Simulation summary

At the r2SCAN level, the (112̄0) surface of trigonal In₂GaPAs₂ (P3m1) (thickness t = 4.2 Å) shows an electron affinity of 3.6 eV.
According to PBE+D3, the (101̄0) surface of lonsdaleite-type Sn (H-capped slab of thickness 11.9 Å) has an electron affinity of 4.2 eV.
At the vdW-DF-cx level, the (110) surface of orthorhombic ordered Ge₀.₅Si₀.₅O₂ (C222₁) (thickness t = 15.0 Å) shows an electron affinity of 3.9 eV.
According to vdW-DF-cx, the (010) surface of orthorhombic TiGeO₄ (Cmmm) (thickness t = 16.3 Å) has an electron affinity of 6.6 eV.
At the LDA level, the (110) surface of rocksalt SrO (thickness t = 3.6 Å) shows an electron affinity of 1.6 eV. In the lab, SrO (Fm-3m) shows an electron affinity of 1 eV.
According to PBE, the (112̄0) surface of rhombohedral ordered GaAs₀.₄Sb₀.₆ (R3m) (thickness t = 8.4 Å) has an electron affinity of 3.9 eV.
At the HSE06+D3(BJ)-ATM level, the (100) surface of monoclinic YNbO₄ (P2₁) (thickness t = 10.2 Å) shows an electron affinity of 3.7 eV.
According to PBE, the (11-20) surface of InGaSb2 (P3m1) (9.1 Å film) has an electron affinity of 3.8 eV.
According to r2SCAN, the (112̄0) surface of rhombohedral Li₂TaNbO₆ (R3̄) (thickness t = 10.3 Å) has an electron affinity of 3.6 eV.
According to PBE, a (11-20) film of AlBAs₂ (~9 Å thick ({110} of the parent cubic lattice), outermost As replaced by P) has an electron affinity of 4.6 eV.
According to HSE06@PBE, the (112̄0) surface of hexagonal Y₂O₃ (P3̄m1) (thickness t = 5.5 Å) has an electron affinity of 1.4 eV. Measurements on Y2O3 (Ia-3) find an electron affinity of 1.84 eV.
At the LDA level, the (110) surface of sellaite (MgF₂) (thickness t = 9.8 Å) shows an electron affinity of 3.3 eV.